DFT-r2SCAN run on In₂TaTi₃ (P4/mmm, No. 123), vanadium atom occupying a Ta lattice site, 1 out of 4 finished: substitution energy = 0.06 eV
DFT-PBEsol run on Ti₃Te (P1, No. 1), Cl_{Te}, 1 out of 8 finished: substitution energy = 0.58 eV
r²SCAN+rVV10 run on Al3P2As (Cmc21), Pb substituting for Al (site 2 of 3), 1 in 36 finished: substitution energy = 2.60 eV
OFR2 run on Zn₃Cu₂Sc₃ (P6̄2m, No. 189), Hg_{Zn}, 1 out of 9 (remark: doubtful: it includes the strain energy of another functional's geometry) finished: substitution energy = -0.17 eV
r²SCAN+rVV10 run on alpha-cristobalite GeO2 (P41212), Fe substituting for Ge, 1 in 8 finished: substitution energy = 2.40 eV
SevenNet-l3i5 (machine-learned potential) run on Au₂Nb₃ (I4/mmm, No. 139), Fe_{Au}, 1 out of 10 finished: substitution energy = 0.43 eV
DFT-r2SCAN run on rock-salt scandium monosulfide (Fm3̄m, No. 225), Mg_{Sc}, 1 out of 16 finished: substitution energy = 1.08 eV
PET-MAD-S 1.6+D3(BJ) (machine-learned potential) run on chalcopyrite CuGaTe2 (I-42d), Ge substituting for Ga, 1 in 8 finished: substitution energy = 1.33 eV
optPBE-vdW run on β-mercury sulfide (F4̄3m, No. 216), vanadium atom occupying a Hg lattice site, 1 out of 27 (remark: doubtful: it includes the strain energy of another functional's geometry) finished: substitution energy = -1.35 eV
MACE-MPA-0 (machine-learned potential) run on Al₄NiY₂Si₂ (C2/m, No. 12), Co_{Ni}, 1 out of 4 finished: substitution energy = -0.15 eV
DFT-HSE06 run on AlFe₂Ba₃O₉ (P3̄m1, No. 164), Ca_{Ba} (site 2 of 2), 1 out of 9 (remark: doubtful: it includes the strain energy of another functional's geometry) finished: substitution energy = -0.60 eV
optB88-vdW run on IrAsTe (P2₁3, No. 198), Sb_{As}, 1 out of 8 (remark: doubtful: it includes the strain energy of another functional's geometry) finished: substitution energy = 0.28 eV
DFT-PBEsol run on Ti5Se4 (I4/m), Sn substituting for Ti (7-fold site), 1 in 15 finished: substitution energy = 3.04 eV
DFT-r2SCAN run on RhIr₄Y₂B₄ (Fmmm, No. 69), Ni_{Ir} (site 1 of 2), 1 out of 12 finished: substitution energy = 0.96 eV
DFT-HSE06 run on β-molybdenum digermanide (I4/mmm, No. 139), Sb_{Ge}, 1 out of 18 finished: substitution energy = 1.12 eV
rVV10 run on SnWTa₂S₈ (P1, No. 1), N_{S} (site 4 of 8), 1 out of 16 finished: substitution energy = 0.97 eV